We ran r2SCAN+rVV10 on the reaction O-SiH2(NEt2)* + N2H4 → O-SiH2(NHNH2)* + HNEt2 (co-reactant's ligand exchange; following O-H* + SiH2(NEt2)2 → O-SiH2(NEt2)* + HNEt2; the grafted Si is bonded to one O of the surface) on (101) face of α-cristobalite (SiO<sub>2</sub>) bearing 4.9 single silanols (≡Si–OH) per square nanometre (1.63 nm² cell) and found that its length of the new silicon–nitrogen bond in the reaction product is 1.75 Å and its length of the new hydrogen–oxygen bond in the reaction product is 0.98 Å.
We ran r2SCAN+rVV10 on the reaction Al-N-H* + SiH2Cl2 → Al-N-SiH2Cl* + HCl (next cycle's ligand exchange; following N-H* + AlMe3 → N-AlMe2* + CH4 and then N-AlMe2* + NH3 → N-AlMe(NH2)* + CH4 and then N-AlMe(NH2)* + NH3 → N-Al(NH2)2* + CH4; the grafted Al is bonded to one N and two NH2 of the surface) on (0001) surface of β-Si<sub>3</sub>N<sub>4</sub> covered with NH<sub>2</sub> (6.0 nm⁻²) and NH (6.0 nm⁻²) (1.50 nm² cell) and found that its length of the new silicon–nitrogen bond in the reaction product is 1.68 Å.